DFT results

tetragonal Al2CuRu(110) slab in #123, d_slab = 4.3 Å by PET-OMat-S (machine-learned potential) -> specific surface energy 1.68 J m⁻²
orthorhombic PdPtGeSi(010) slab in #26, d_slab = 6.1 Å by MACE-MPA-0 (machine-learned potential) -> specific surface energy 1.41 J m⁻²
orthorhombic MoHfSi(001) slab in #62, d_slab = 16.3 Å by PET-OMAD-S (machine-learned potential) -> specific surface energy 2.57 J m⁻²
monoclinic NiFeB2(010) slab in #11, d_slab = 6.0 Å by DFT-PBEsol (remark: doubtful) -> specific surface energy 3.29 J m⁻²
B2 AlFe(110) slab, d_slab = 4.1 Å by MEAM (force field) -> specific surface energy 1.55 J m⁻²
monoclinic Mn2SiGe(001) slab in #4, d_slab = 4.6 Å by DFT-r2SCAN (remark: doubtful: it includes the strain energy of another functional's geometry) -> specific surface energy 1.24 J m⁻²
rhombohedral Sb(0001) slab in #166, d_slab = 14.7 Å by PET-OMat-S (machine-learned potential) -> specific surface energy 0.19 J m⁻²
bcc Mo(111) slab, d_slab = 6.3 Å by DFT-PBE (remark: doubtful: it includes the strain energy of another functional's geometry) -> specific surface energy 3.13 J m⁻² [measured: Mo (Im-3m): mean surface energy 1.96 J/m² (solid at melting point)]
In3Ga2P2As3 in R3m, (11-20) surface, 6.2 Å film by DFT-PBEsol -> specific surface energy 0.67 J m⁻²
orthorhombic MoW(010) slab in #65, d_slab = 13.5 Å by DFT-r2SCAN (remark: doubtful: it includes the strain energy of another functional's geometry) -> specific surface energy 3.22 J m⁻²
monoclinic Al2Sc3N5(100) slab in #12, d_slab = 17.7 Å by DFT-PBE (remark: doubtful: it includes the strain energy of another functional's geometry) -> specific surface energy 3.26 J m⁻²
orthorhombic ZrHfSi2(010) slab in #26, d_slab = 10.6 Å by DFT-PBE -> specific surface energy 2.27 J m⁻²